Q: What does PBEsol give for MgZnY4Sc2N2 (I4/mmm) (remark: doubtful: the cell and its end members may not have kept one structure)?
A: The ΔE_mix vs. P4/mmm MgY2ScN and P4/mmm ZnY2ScN is 8.659 meV per atom.